Computed values

crystal  symmetry  case  functional  remark  result
bare amorphous Al2O3  -  ligand transfer O* + COF2 → O-COF* + F*, which hands F to a top Al atom (originally bonded to 3 O), 1.11 nm² cell  transition-state theory on RPBE//r2SCAN+rVV10  not checked against measurements; a higher saddle may lie on the way; one patch of a glass that a learned potential made; the saddle covers only a later part of the step  log10 of the unimolecular rate constant in s⁻¹ at 150 °C, adsorbed state to transition state 9.7; log10 of the unimolecular rate constant in s⁻¹ at 250 °C, adsorbed state to transition state 10.2; log10 of the unimolecular rate constant in s⁻¹ at 350 °C, adsorbed state to transition state 10.5
amorphous 10:1:1 indium-gallium-zinc oxide  -  In atom (bonded to 6 O at 2.11 to 2.25 Å) (the lower in coupling of 2 such), sample 5, generated by quenching, no defect introduced  DFT (r2SCAN)  such values missed their lab check, which had only other elements; a learned potential made the glass  ¹¹⁵In quadrupole coupling C_Q (eQV_zz/h) 132 MHz; EFG asymmetry parameter η 0.68
gaseous Cu(acac)2  -  name: bis(acetylacetonato)copper  G0W0@ωB97X-D3(BJ)//ωB97X-D3(BJ)  not checked against measurements  vertical ionization energy from occupied level 31 (counted from the HOMO, degenerate levels as one) 14.2 eV; vertical ionization energy from occupied level 32 (counted from the HOMO, degenerate levels as one) 14.3 eV; vertical ionization energy from occupied level 33 (counted from the HOMO, degenerate levels as one) 14.3 eV; vertical ionization energy from occupied level 34 (counted from the HOMO, degenerate levels as one) 14.3 eV; vertical ionization energy from occupied level 35 (counted from the HOMO, degenerate levels as one) 14.7 eV; vertical ionization energy from occupied level 36 (counted from the HOMO, degenerate levels as one) 14.8 eV
Cl interstitial in low-density amorphous InGaZnO<sub>4</sub> (4.75 g/cm³)  -  -  DFT (r2SCAN)  a learned potential made the glass; not checked against measurements; a lower hop is often missed; one hop doesn't show how mobile it is  σ(E<sub>a</sub>) over sites, lowest single hop of Cl, q = -1 0.51 eV
hydroxylated monoclinic HfO2(-111), with 2.3 terminal OH and 2.3 bridging OH per nm²  -  band of the O-H stretch of weakly hydrogen-bonded OH bonded to Hf (2 modes per cell) at the reacting site after the step Mo(CO)6 → Mo(CO)5* + CO, 1.3 nm² cell  rev-vdW-DF2  not checked against measurements; the product may have lower forms  out-of-plane IR intensity per cell 16 km/mol
Si-H oxidation in Si(OSiH<sub>3</sub>)<sub>3</sub>-H by aqueous H<sub>2</sub>SO<sub>5</sub> (Si native oxide cluster model)  -  3 extra explicit H2O, preassociated etchant at 1 mol/L, multistep oxidation  r2SCAN-D4/SMD//B3LYP-D4  this method missed its lab check  G<sub>rel</sub> of the reactant complex (RC) at 25 °C, with the infinitely separated reactants set to zero 30.9 kJ/mol; Gibbs free energy of the intermediate (adduct) relative to the separated reactants at 25 °C 78.3 kJ/mol; ΔG‡_TS2 vs. infinitely separated reactants, H-O formation, Si-H and O-O scission, 2 H transfers, 25 °C 81.3 kJ/mol; G<sub>rel</sub> of the product complex (25 °C, reference: infinitely separated reactants) -426.4 kJ/mol
the aqueous cleavage of the Si-O bond of Si(OH)2F-OH by F⁻ with NH4⁺  -  3 further explicit waters, etchant at 1 mol/L, its parts already together, associative path  ωB97M-V/SMD//B3LYP-D4  this method missed its lab check; in ωB97M-V/SMD it lies below a neighboring minimum, so is no barrier from that side  ΔG(TS2, 2 H transfers) vs. separated reactants at 25 °C 39.2 kJ/mol
transition state of the gas-phase reaction CoCp(CO)2 + Si(OCH3)(OSiH3)3 → Co(CH3O)(CO)2 + Si(OSiH3)3(cyclo[CHCHCHCHCH])  -  singlet path, step 2 of 2; second reactant: a molecular model of a methoxy group; surface modeled: silica  ωB97X-D3(BJ)  -  imag. freq. (abs. value) 63 1/cm; overall charge on the first reactant's atoms by Hirshfeld (stockholder) partitioning 0.24 e
amorphous 2:1:1 indium-gallium-zinc oxide  -  O atom (bonded to 1 In and 3 Ga; 3.03 Å from the defect) at an O vacancy with one H 2.1 Å away (charge -1; as H on metal; the missing O was bonded to 2 Ga and 1 Zn; the metals nearest to the vacant site are Ga at 1.6 Å, Zn at 1.9 Å, Ga at 1.9 Å, Ga at 2.7 Å and Zn at 3.4 Å)  DFT (r2SCAN)  such values missed their lab check; a learned potential made the glass; it may ionize in a larger cell; metals trap two of the electrons, and in HSE06 such forms are almost never as stable as charge +1  ¹⁷O C_Q -1.73 MHz; EFG asymmetry parameter η 0.73
an extra Na atom in amorphous Pd80Si20  -  relaxed from the largest voids, mean over sites  RPBE on r2SCAN geometries  not checked against measurements; a learned potential made the glass  heat of solution relative to bulk Na 0.55 eV; E<sub>sol</sub> at the saddle point of the easiest hop, referenced to bulk Na 1.41 eV
ZrB2  P6/mmm  interstitial F, most stable site, F next to 3 Zr and 8 B, F taken from F2 gas  RPBE on rescaled r2SCAN geometries  not checked against measurements  solution energy E<sub>sol</sub> excluding zero-point energy 3.25 eV; solution energy including r2SCAN zero-point energy 3.32 eV
the reaction TaCp2(NH)* → TaCp(NH)* + (Cp)* on N-terminated ε-TaN(10-11)  -  -  rev-vdW-DF2  this method missed its lab check; the barrier may be far too high, as the path may not begin at the reactant's lowest pose; an earlier saddle may be higher  transition-state energy relative to the adsorbed reactant 0.80 eV
a-WO<sub>3</sub>  -  one N2 molecule, lowest-energy interstitial site of one cell, centre 2.48 Å from the nearest pristine host atom, shortest contact with the host N···W 2.66 Å  PBE0-D3(BJ) on r2SCAN+rVV10 geometries  not checked against measurements; a learned potential made the glass; bonds of the glass change; its cells are open ones, with large voids; counted from a lower form of the glass  solution energy (relative to the free gas, negative if bound) -0.18 eV
clean Mo(110)  -  band of the symmetric Mo-C stretch of CH2 bonded to C and three Mo (mixed with the skeletal bend at Mo bonded to C and 10 Mo; one mode per cell) at the reacting site after the step Et* → CH2=CH2* + H* (earlier: Et is adsorbed alone), simulation cell of 1.1 nm²  DFT (PBEsol)  such values missed their lab check in r2SCAN+rVV10; the product may have lower forms  wave number (harmonic) 404 1/cm
N-decorated O vacancy near the interface of amorphous Al<sub>2</sub>O<sub>3</sub> on amorphous InGaZnO<sub>4</sub>  -  2.0 Å from interface 1 on the amorphous Al<sub>2</sub>O<sub>3</sub> side  hybrid DFT (HSE06)  one site in one model; the defect moves or rebonds away from this site; includes a wider rearrangement of the stack; an unsure charge correction; this method missed its lab check  thermodynamic transition level ε(+5/+4) relative to the valence band maximum of amorphous InGaZnO<sub>4</sub> 1.60 eV; thermodynamic transition level ε(+4/-1) relative to the valence band maximum of amorphous InGaZnO<sub>4</sub> 1.92 eV
amorphous Ga-Zn mixed oxide with a molar Ga-to-Zn ratio of 1:2  -  O atom (bonded to 4 Zn; 2.55 Å from the defect) at an O vacancy holding two H (charge 0; as two H on metals; the missing O was bonded to 4 Zn; nearest metals Zn at 1.6 Å, Zn at 1.8 Å, Zn at 2.3 Å, Zn at 2.6 Å and Zn at 3.4 Å)  LAK on r2SCAN geometries  such values missed their lab check; a learned potential made the glass  ¹⁷O C_Q -2.82 MHz